Computed values

wurtzite CdS (P63mc) with In on 2.78% of the Cd sites (5.5×10²⁰ cm⁻³), periodic array of neutral dopants, at the undoped r2SCAN+rVV10 lattice, no spin-orbit coupling / HSE06 on r²SCAN geometries (remark: this method missed its lab check) / EF − EV 3.027 eV / blue shift of the absorption edge 0.964 eV / optical m* for n-type carriers 0.365 m₀ / plasma energy Ep without background dielectric screening 1.45 eV
ligand-exchange pathway from B(CH3)3 + GeH4 to BH(CH3)2 + GeH3CH3 in the gas phase / transition-state theory with Eckart tunneling on PW6B95-D3(BJ)//ωB97X-D3(BJ) (remark: not checked against measurements) / log₁₀ of the second-order rate constant (cm³ molecule⁻¹ s⁻¹) in the infinite-pressure limit at 100 °C -33.6 / log₁₀ of the second-order rate constant (cm³ molecule⁻¹ s⁻¹) in the infinite-pressure limit at 200 °C -29.4 / log₁₀ of the second-order rate constant (cm³ molecule⁻¹ s⁻¹) in the infinite-pressure limit at 300 °C -26.6 / log₁₀ of the second-order rate constant (cm³ molecule⁻¹ s⁻¹) in the infinite-pressure limit at 400 °C -24.7
near-interface Si DB (back bonds to 2 Si + 1 O) in HfO2/SiO2/Si(001) model 2, 0.5 Å into the Si from interface 1, the upper (001) face of Si against SiO2, total charge 0, reaction: Si• + H2O → Si-OH + H / RPBE + transition-state theory with a kT/h prefactor (remark: one path at one site in one model; the released atom ends up bonded, not free; not checked against measurements) / log₁₀ of the forward reaction rate (s⁻¹) including zero-point energy at 125 °C 10.2 / log₁₀ of the forward reaction rate (s⁻¹) including zero-point energy at 400 °C 11.5 / base-10 logarithm of the reverse rate constant (s⁻¹) including zero-point energy at 125 °C -8.8 / base-10 logarithm of the reverse rate constant (s⁻¹) including zero-point energy at 400 °C 0.3
reaction Mo(CH2CHCH2)Cp(CO)2* + O* → Mo(CH2CCH2)Cp(CO)2* + OH* on Mo(321) / harmonic transition-state theory on RPBE//rev-vdW-DF2 (remark: an adsorbate's ring lies on the surface, and has nearly left its metal; the barrier may be far too high, as the path may not begin at the reactant's lowest pose; only an estimate, as no saddle converged) / log10 k_fwd (s⁻¹ per site, unit coverages) at 200 °C -1.3 / log10 k_fwd (s⁻¹ per site, unit coverages) at 300 °C 1.4 / log10 k_fwd (s⁻¹ per site, unit coverages) at 400 °C 3.3
amorphous In-Ga-Zn oxide (In:Ga:Zn = 3:1:2), Ga atom (bonded to 4 O; 3.76 Å from the defect) at an O vacancy holding one H (charge -1; as H on metal; the missing O was bonded to 1 In and 3 Zn; nearest metals Zn at 1.7 Å, Zn at 1.9 Å, In at 2.0 Å, Zn at 2.1 Å and Zn at 3.3 Å) / r2SCAN (remark: not checked against measurements; a learned potential made the glass; it may ionize in a larger cell; metals trap two of the electrons, and in HSE06 such forms are almost never as stable as charge +1; without the cell's charged background, about 0.2 eV higher per unit of positive charge; with the core hole its sign may differ) / Ga 1s BE shift (initial state only) vs. mean Ga BE of the defect-free film -0.03 eV / Ga 1s BE shift (initial state only, same atom, defective minus pristine) 0.02 eV
monoclinic HfO2 [P21/c], Al on Hf's site next to Nb on Hf's site, charge +1, spin 1/2, about C1 symmetry, nucleus: Hf with 7 O at 2.03 to 2.32 Å, 2.32 Å from the atom with the most spin / HSE06 (remark: a lower, rearranged state exists) / Voronoi spin population of the atom -0.009 electrons / spin-up minus spin-down p occupation in the atom's PAW sphere -0.001 electrons / integrated d spin density inside the atomic PAW sphere -0.008 electrons
amorphous indium gallium zinc oxide with an atomic ratio of In:Ga:Zn = 2:1:2, In atom (with a share of the trapped electrons; neighbours O at 2.19, 2.22, 2.40 and 2.44 Å; nearest metal Zn at 2.94 Å; 1.94 Å from the defect) at an O vacancy with one H 2.2 Å away (charge -1; as H on metal; the missing O was bonded to 1 In and 3 Zn; the metals nearest to the vacant site are Zn at 1.5 Å, In at 1.9 Å, Zn at 2.4 Å, Zn at 2.5 Å and Zn at 3.7 Å) / HSE06 ΔSCF on r²SCAN geometries (remark: not checked against measurements; a learned potential made the glass; metals trap two of the electrons, and in HSE06 such forms are almost never as stable as charge +1; without the cell's charged background, about 0.2 eV higher per unit of positive charge) / core-electron binding energy shift ΔCEBE of In 3d from the In mean in the defect-free film -0.22 eV
SiHI on Ru/Si-terminated CsCl-type RuSi(110) precovered with 14.4 Si atoms per square nanometre, supercell area of 0.97 nm² / rev-vdW-DF2 (remark: the surface itself rearranges) / shortest Si-Si bond length at the adsorbate/surface interface 2.32 Å / adsorbate Si–H bond length 1.50 Å / adsorbate Si–I bond length 2.49 Å